First-principles data

CdHg2TeSSe (P21); HSE (remark: doubtful: it includes the strain energy of another functional's geometry); energy relative to the composition-weighted average of CdHg2S2Se and CdHg2Te2Se in their Cmc21 forms 7.433 meV per atom